Within HSE06 at r2SCAN's lattice, Be on Ga's site next to interstitial H in zinc-blende GaSb (F-43m) (charge 0, C3v symmetry) is found to have a length of the Be–H bond at the defect center in a supercell of 64 lattice sites with single-k-point sampling of 1.578 angstrom.
A surface Ti atom (bonded to 6 O; 1.4 Å below the adsorbate-free surface's top heavy atom) beside intact adsorbed HfCl4 on hydroxylated anatase TiO2(001), with 4.7 terminal OH per nm² (coverage 0.78 per nm²) was studied in r2SCAN+rVV10 (remark: the real surface's full reconstruction is left out), where its distance from Ti to its nearest bonded O neighbour equals 1.77 angstrom and its distance from Ti to its farthest bonded O neighbor equals 2.24 angstrom.